Compound  Symmetry  Method  Result
spinel MgMn2O4  I4_1/amd  r²SCAN+U  Mg-site Vzz -0.52 ×10²¹ V/m²; EFG asymmetry parameter η at the Mg site 0.23; magnitude of e²qQ/h at the Mg site 2.51 MHz; highest pure quadrupole resonance frequency of magnesium 0.745 MHz; Mn-site Vzz 1.68 ×10²¹ V/m²; EFG asymmetry parameter η at the Mn site 0.88
orthorhombic Sc5AuSb2  Pbam  r²SCAN  D(EF) 0.73 per eV per atom
CoZr3S6  R-3  r²SCAN  incompressibility 68 GPa
triclinic TeSe3O  P1  r²SCAN+rVV10  m*_DOS (electrons) 2.5 m_0; conduction-band effective DOS at room temperature 1e+20 cm^-3; energy difference between the first and second conduction bands 0.21 eV; effective mass (holes) 1.0 m_0; effective hole mass for density of states calculations 1.6 m_0; VB effective density of states at room temperature 4.9e+19 cm^-3
triclinic InGeTaS5  P-1  r²SCAN + spin-orbit coupling  SOC-induced valence-band spin splitting 0.00 meV; valence-band spin-splitting constant 0.00 eV Å; SOC-induced conduction-band spin splitting 0.00 meV; linear spin-splitting coefficient of the conduction band 0.00 eV Å
ZrO(SO4)  Pnma  r²SCAN  B 107 GPa
orthorhombic CaMgPt2P2  Pmc2_1  r²SCAN  avg. Bader vol. (Ca) 12.7 Å^3; avg. Bader vol. (Mg) 6.2 Å^3; avg. Bader vol. (Pt) 24.7 Å^3; avg. Bader vol. (P) 20.7 Å^3
Ca5Pd4Zn  P4/mmm  r²SCAN  D(EF) 0.26 per eV per atom
tetragonal Zr2NiGa8  P4/mmm  r²SCAN  ΔHf -0.45 eV per atom
monoclinic Li2VO(P2O7)  P2_1/c  r²SCAN+U  ΔHf -2.54 eV per atom
tetragonal MgNb2Ir3  P4/mmm  r²SCAN  average partial charge on magnesium by Bader partitioning 1.61 e; average partial charge on niobium by Bader partitioning 1.36 e; average partial charge on iridium by Bader partitioning -1.45 e
tetragonal Sc3Ru2  P4/mmm  r²SCAN  magnetization M 0.13 μB per atom